Computed values

When P-3m1 HfS₂ doped with 1.7×10^21 cm^-3 V on Hf sites (11.1% substitution) (bulk layered material, ordered neutral dopants, lattice constants fixed at pristine r2SCAN+rVV10 values, SOC neglected) is calculated with TASK on r2SCAN+rVV10 geometries (remark: not checked against measurements), the mean energy of the majority-spin V d level in the conduction band (above the valence band edge) is 2.33 eV, the bottom of the majority-spin V d level in the conduction band (above the valence band edge) is 2.11 eV, the top of the majority-spin V d level in the conduction band (above the valence band edge) is 2.56 eV, the filling of the majority-spin V d level in the conduction band is 0.0 % and the share on V of the majority-spin V d level in the conduction band is 44 %.